1. Tm2O2(CN2) (space group P-3m1): r²SCAN highest phonon frequency ω_max 2240 cm⁻¹, maximum ω_LO(Γ) 2240 cm⁻¹, ⟨ω_ph⟩ 460 cm⁻¹, first-moment Debye temperature 883 K, largest frequency gap in the phonon band structure 718 cm⁻¹, vibrational energy at 0 K 85.6 meV per atom